{"formula": "Fe2Co9Pd", "sg": "P3m1", "case": "-2% uniaxial strain along [0001]", "xc": "MACE-MPA-0 (machine-learned potential)", "volume [Å³ per atom]": 11.5}
{"formula": "orthorhombic Sr₄Al₅Sn", "sg": "Amm2, #38", "xc": "SevenNet-0 (machine-learned potential)", "formation energy [eV per atom]": -0.29}